DFT results

Task: estimate the DFT-r2SCAN result for MnTa₄C₂S₄ (P2/m, #10).
Answer: occupied S 3p band center relative to the Fermi level -4.76 eV

Task: estimate the DFT-r2SCAN result for LaPtAs (P6₃/mmc, #194).
Answer: Re(ε) at 633 nm 7.2 and imaginary relative permittivity (2nk) at 633 nm 17

Task: estimate the DFT-r2SCAN result for La₆O₅N (C2/m, #12).
Answer: nearest-neighbour La–N distance 2.56 Å and nearest-neighbour La–O distance 2.57 Å

Task: estimate the DFT-r2SCAN result for SnGe4Se5 (C2/m).
Answer: ⟨V_Bader⟩(Sn) 22.4 Å^3, ⟨V_Bader⟩(Ge) 18.5 Å^3 and ⟨V_Bader⟩(Se) 27.3 Å^3

Q: What does DFT-r2SCAN give for Mo₁₂Ge₃Si (Pmmm, #47)?
A: The imaginary dielectric function ε2 (interband only) at 3 eV is 24 and the imaginary dielectric function ε2 (interband only) at 5 eV is 11.

Task: estimate the DFT-r2SCAN result for In₃AlN₄ (Cm, #8).
Answer: In 5s electron count per atom (filled states) 0.8, In 5s-band center vs. VBM (occupied states) -5.74 eV, In 5p electron count per atom (filled states) 1.0, In 5p-band center vs. VBM (occupied states) -3.02 eV, Al 3p electron count per atom (filled states) 0.8 and Al 3p-band center vs. VBM (occupied states) -3.26 eV

Q: What does DFT-HSE06 give for LiCuF4 (P21/c)?
A: The calculated electronic band gap is 3.28 eV.

Q: What does r2SCAN+U give for Mn₂NbV₃(PO₄)₆ (P1, #1)?
A: The incompressibility is 136 GPa.